Calculated properties

transition-state theory on PBEsol with r2SCAN+rVV10's prefactor predicts that a lone F ad-atom on Nb(100) (remark: the same calculation in r2SCAN+rVV10 missed its lab check on barriers) has a rate constant k_hop(25 °C) per path, easiest direction of 7e+08 s⁻¹, a rate constant k_hop(100 °C) per path, easiest direction of 4.6e+09 s⁻¹, a rate constant k_hop(250 °C) per path, easiest direction of 3.9e+10 s⁻¹ and a rate constant k_hop(400 °C) per path, easiest direction of 1.3e+11 s⁻¹.

transition-state theory on r2SCAN+rVV10 predicts that an isolated Co adatom on Ru(0001) with 25% Pt in the top layer (remark: not checked against measurements; the added element's arrangement is assumed) has a rate constant k_hop(25 °C) per path, easiest direction of 2e+07 s⁻¹, a rate constant k_hop(100 °C) per path, easiest direction of 2.1e+08 s⁻¹, a rate constant k_hop(250 °C) per path, easiest direction of 3.1e+09 s⁻¹ and a rate constant k_hop(400 °C) per path, easiest direction of 1.4e+10 s⁻¹.